Calculated properties

| Compound | Space group | Method | Average electron effective mass [m0] |
|---|---|---|---|
| K4AgAt3 | Cmmm | r²SCAN+rVV10 | 0.53 |